Ru2OBr2Cl4 (space group Cm), (201) surface
functional: r2SCAN+rVV10
surface energy: 0.18 J/m2